Calculations on a film of AuSn (101̄0) on InSe (0001) (P6₃/mmc) with r2SCAN+rVV10 (remark: this method failed a lab check: work of separation) yield a work of separation (WoS) of 0.30 J m-2.

With r2SCAN with HSE06 band edges, we obtain for YPt₃ on GaN (101̄0) (remark: this method failed its lab check) an electron barrier height of 1.08 eV and a hole barrier height of 2.07 eV.

With r2SCAN+rVV10, we obtain for a film of Ca (111) on Pd₇Se₄ (010) a minimum atom–atom distance between film and substrate of 2.61 Å and a junction contact potential of -1.63 eV.

With r2SCAN+rVV10, we obtain for a film of BeO (101̄0) on LaCuO₂ (011̄2) a work of separation (WoS) of 0.99 J m-2, a minimum atom–atom distance between film and substrate of 1.61 Å and an interfacial dipole of 0.65 eV.